Calculated properties

orthorhombic MoB, (100) surface, 6.3 Å film / AM05 / density of states within about 0.2 eV of the Fermi level 0.669 states/eV per atom